Computed values

[r2SCAN] LaRh4Ge6 (space group I-42m, tetragonal): electrons per atom (filled shells, La 5d) = 2.1, band centre from the Fermi level (filled shells, La 5d) = -3.46 eV, electrons per atom (filled shells, La 4f) = 0.2, band centre from the Fermi level (filled shells, La 4f) = -2.30 eV, electrons per atom (filled shells, Rh 4d) = 8.3, band centre from the Fermi level (filled shells, Rh 4d) = -3.46 eV
[r2SCAN] K2Li4SbAs (space group Pmm2, orthorhombic): electrons per atom (filled shells, K 3p) = 6.0, band centre from the valence band top (filled shells, K 3p) = -14.93 eV, electrons per atom (filled shells, Sb 5s) = 1.7, band centre from the valence band top (filled shells, Sb 5s) = -8.23 eV, electrons per atom (filled shells, Sb 5p) = 4.9, band centre from the valence band top (filled shells, Sb 5p) = -1.30 eV
[r2SCAN] Ag3Au4Sn2 (space group P-1, triclinic): electrons per atom (filled shells, Ag 4d) = 9.9, band centre from the Fermi level (filled shells, Ag 4d) = -4.87 eV, electrons per atom (filled shells, Au 5d) = 9.7, band centre from the Fermi level (filled shells, Au 5d) = -4.68 eV, electrons per atom (filled shells, Sn 5s) = 1.7, band centre from the Fermi level (filled shells, Sn 5s) = -7.29 eV
[r²SCAN+U] KCoCl3 (space group P6_3/mmc, hexagonal): electrons per atom (filled shells, K 3p) = 6.0, band centre from the valence band top (filled shells, K 3p) = -12.23 eV, electrons per atom (filled shells, Co 3d) = 7.2, band centre from the valence band top (filled shells, Co 3d) = -3.01 eV, electrons per atom (filled shells, Cl 3p) = 5.7, band centre from the valence band top (filled shells, Cl 3p) = -1.95 eV
[r2SCAN] Ba8Sn2Bi (space group C2/m, monoclinic): electrons per atom (filled shells, Bi 6s) = 1.9, band centre from the Fermi level (filled shells, Bi 6s) = -10.42 eV, electrons per atom (filled shells, Bi 6p) = 4.9, band centre from the Fermi level (filled shells, Bi 6p) = -1.99 eV
[r2SCAN] NaAu3Ge (space group Pa-3, cubic): electrons per atom (filled shells, Au 5d) = 9.7, band centre from the Fermi level (filled shells, Au 5d) = -4.51 eV, electrons per atom (filled shells, Ge 4s) = 1.6, band centre from the Fermi level (filled shells, Ge 4s) = -8.95 eV, electrons per atom (filled shells, Ge 4p) = 3.2, band centre from the Fermi level (filled shells, Ge 4p) = -3.73 eV
[r2SCAN] Ni3RuSi4 (space group Pm, monoclinic): electrons per atom (filled shells, Ni 3d) = 8.9, band centre from the Fermi level (filled shells, Ni 3d) = -2.85 eV, electrons per atom (filled shells, Ru 4d) = 7.6, band centre from the Fermi level (filled shells, Ru 4d) = -3.39 eV, electrons per atom (filled shells, Si 3p) = 2.8, band centre from the Fermi level (filled shells, Si 3p) = -4.68 eV
[r2SCAN] NdMn6Ge6 (space group P6/mmm): electrons per atom (filled shells, Ge 4p) = 2.9, band centre from the Fermi level (filled shells, Ge 4p) = -3.41 eV
[r2SCAN] Rh2AgB (space group P-3m1, trigonal): electrons per atom (filled shells, Rh 4d) = 8.3, band centre from the Fermi level (filled shells, Rh 4d) = -2.62 eV, electrons per atom (filled shells, Ag 4d) = 9.8, band centre from the Fermi level (filled shells, Ag 4d) = -4.29 eV, electrons per atom (filled shells, B 2p) = 2.2, band centre from the Fermi level (filled shells, B 2p) = -4.89 eV
[r2SCAN] LaMgB3O7 (space group Cmme, orthorhombic): electrons per atom (filled shells, O 2p) = 4.9, band centre from the valence band top (filled shells, O 2p) = -2.80 eV
[r²SCAN+U] YbMnF5 (space group C2/c, monoclinic): electrons per atom (filled shells, F 2p) = 5.6, band centre from the valence band top (filled shells, F 2p) = -4.81 eV
[r2SCAN] Hf2VAl3 (space group P63/mmc): electrons per atom (filled shells, Hf 5d) = 3.1, band centre from the Fermi level (filled shells, Hf 5d) = -1.66 eV, electrons per atom (filled shells, V 3d) = 3.9, band centre from the Fermi level (filled shells, V 3d) = -1.41 eV, electrons per atom (filled shells, Al 3p) = 2.4, band centre from the Fermi level (filled shells, Al 3p) = -3.18 eV
[r2SCAN] AgNiS2 (space group R-3m): electrons per atom (filled shells, Ag 4d) = 9.7, band centre from the Fermi level (filled shells, Ag 4d) = -4.31 eV, electrons per atom (filled shells, Ni 3d) = 8.5, band centre from the Fermi level (filled shells, Ni 3d) = -2.90 eV, electrons per atom (filled shells, S 3p) = 4.6, band centre from the Fermi level (filled shells, S 3p) = -3.93 eV
[r2SCAN] TaVP (space group P-62m, hexagonal): electrons per atom (filled shells, Ta 5d) = 4.2, band centre from the Fermi level (filled shells, Ta 5d) = -3.24 eV, electrons per atom (filled shells, V 3d) = 4.1, band centre from the Fermi level (filled shells, V 3d) = -1.93 eV, electrons per atom (filled shells, P 3p) = 3.6, band centre from the Fermi level (filled shells, P 3p) = -5.42 eV
[r2SCAN] H-NdBO3: electrons per atom (filled shells, Nd 5d) = 1.1, band centre from the valence band top (filled shells, Nd 5d) = -2.93 eV, electrons per atom (filled shells, B 2p) = 1.0, band centre from the valence band top (filled shells, B 2p) = -4.11 eV, electrons per atom (filled shells, O 2p) = 4.9, band centre from the valence band top (filled shells, O 2p) = -2.43 eV
[r2SCAN] Ba4Nb2TeO12 (space group R3m, rhombohedral): electrons per atom (filled shells, Te 5p) = 1.3, band centre from the valence band top (filled shells, Te 5p) = -4.88 eV, electrons per atom (filled shells, O 2p) = 5.1, band centre from the valence band top (filled shells, O 2p) = -1.90 eV
[r2SCAN] Pd4SnB (space group Cmc2_1, orthorhombic): electrons per atom (filled shells, B 2p) = 2.3, band centre from the Fermi level (filled shells, B 2p) = -5.01 eV
[r²SCAN+rVV10] C16H12I2N4O2 (space group P-1): electrons per atom (filled shells, C 2p) = 2.7, band centre from the valence band top (filled shells, C 2p) = -5.57 eV, electrons per atom (filled shells, H 1s) = 0.6, band centre from the valence band top (filled shells, H 1s) = -6.78 eV, electrons per atom (filled shells, O 2p) = 4.6, band centre from the valence band top (filled shells, O 2p) = -4.99 eV
[r2SCAN] LiU2PuS4 (space group P2/m, monoclinic): electrons per atom (filled shells, U 6d) = 2.4, electrons per atom (filled shells, U 5f) = 3.0, band centre from the Fermi level (filled shells, U 5f) = -0.74 eV, electrons per atom (filled shells, Pu 6d) = 2.2, electrons per atom (filled shells, Pu 5f) = 5.5, band centre from the Fermi level (filled shells, Pu 5f) = -0.92 eV
[r2SCAN] BaNiAl9 (space group P6_3/mmc, hexagonal): electrons per atom (filled shells, Ba 5p) = 5.9, band centre from the Fermi level (filled shells, Ba 5p) = -13.78 eV, electrons per atom (filled shells, Ni 3d) = 8.9, band centre from the Fermi level (filled shells, Ni 3d) = -3.04 eV, electrons per atom (filled shells, Al 3p) = 2.2, band centre from the Fermi level (filled shells, Al 3p) = -3.81 eV
[r2SCAN] YbNi4As2 (space group P42/mnm): electrons per atom (filled shells, Yb 5d) = 2.3, electrons per atom (filled shells, Yb 4f) = 13.7, band centre from the Fermi level (filled shells, Yb 4f) = -0.38 eV, electrons per atom (filled shells, Ni 3d) = 8.8, band centre from the Fermi level (filled shells, Ni 3d) = -1.94 eV, electrons per atom (filled shells, As 4s) = 1.5
[r2SCAN] BaAu3As (space group I4mm, tetragonal): electrons per atom (filled shells, As 4p) = 4.0, band centre from the Fermi level (filled shells, As 4p) = -3.80 eV
[r2SCAN] Mg5Au4Zn (space group P4/mmm): electrons per atom (filled shells, Au 5d) = 9.8, band centre from the Fermi level (filled shells, Au 5d) = -5.11 eV, electrons per atom (filled shells, Zn 3d) = 10, band centre from the Fermi level (filled shells, Zn 3d) = -7.73 eV
[r2SCAN] Ba4PtTi3O12 (space group P3m1, trigonal): electrons per atom (filled shells, Ba 5p) = 5.9, band centre from the valence band top (filled shells, Ba 5p) = -11.26 eV, electrons per atom (filled shells, Pt 5d) = 7.6, band centre from the valence band top (filled shells, Pt 5d) = -4.13 eV, electrons per atom (filled shells, Ti 3d) = 2.0, band centre from the valence band top (filled shells, Ti 3d) = -3.93 eV
[r2SCAN] LaAu2Al4 (space group Pnma, orthorhombic): electrons per atom (filled shells, La 5d) = 2.6, band centre from the Fermi level (filled shells, La 5d) = -2.76 eV, electrons per atom (filled shells, La 4f) = 0.2, band centre from the Fermi level (filled shells, La 4f) = -1.82 eV, electrons per atom (filled shells, Au 5d) = 9.5, band centre from the Fermi level (filled shells, Au 5d) = -5.95 eV
[r2SCAN] Ce5PrN6 (space group C2/m, monoclinic): electrons per atom (filled shells, Ce 5d) = 1.6, band centre from the Fermi level (filled shells, Ce 5d) = -2.79 eV, electrons per atom (filled shells, Ce 4f) = 1.0, band centre from the Fermi level (filled shells, Ce 4f) = -0.98 eV, electrons per atom (filled shells, Pr 5d) = 1.6, band centre from the Fermi level (filled shells, Pr 5d) = -2.49 eV
[r²SCAN+rVV10] Rb2HgSnTe4 (space group I-42m): electrons per atom (filled shells, Rb 4p) = 6.0, band centre from the valence band top (filled shells, Rb 4p) = -10.94 eV, electrons per atom (filled shells, Hg 5d) = 10, band centre from the valence band top (filled shells, Hg 5d) = -6.32 eV, electrons per atom (filled shells, Sn 5s) = 1.4, band centre from the valence band top (filled shells, Sn 5s) = -7.50 eV
[r2SCAN] YPt8Sb2 (space group C2/m): electrons per atom (filled shells, Sb 5p) = 3.2, band centre from the Fermi level (filled shells, Sb 5p) = -5.11 eV
[r2SCAN] post-perovskite CaIrO3: electrons per atom (filled shells, Ir 5d) = 6.8, band centre from the Fermi level (filled shells, Ir 5d) = -3.64 eV, electrons per atom (filled shells, O 2p) = 5.0, band centre from the Fermi level (filled shells, O 2p) = -4.50 eV
[r2SCAN] C15 EuIr2: electrons per atom (filled shells, Eu 5d) = 1.9, band centre from the Fermi level (filled shells, Eu 5d) = -2.96 eV, electrons per atom (filled shells, Eu 4f) = 6.7, band centre from the Fermi level (filled shells, Eu 4f) = -0.38 eV, electrons per atom (filled shells, Ir 5d) = 7.9, band centre from the Fermi level (filled shells, Ir 5d) = -2.79 eV
[r2SCAN] LaPdZn3 (space group Cmcm, orthorhombic): electrons per atom (filled shells, La 5d) = 2.6, band centre from the Fermi level (filled shells, La 5d) = -2.17 eV, electrons per atom (filled shells, La 4f) = 0.2, band centre from the Fermi level (filled shells, La 4f) = -1.70 eV, electrons per atom (filled shells, Pd 4d) = 9.4, band centre from the Fermi level (filled shells, Pd 4d) = -3.32 eV
[r²SCAN+rVV10] TlAgBaI4 (space group P21/m): electrons per atom (filled shells, Tl 6s) = 2.0, band centre from the valence band top (filled shells, Tl 6s) = -4.35 eV, electrons per atom (filled shells, Tl 6p) = 0.9, electrons per atom (filled shells, Ag 4d) = 9.9, band centre from the valence band top (filled shells, Ag 4d) = -2.94 eV, electrons per atom (filled shells, Ba 5p) = 6.0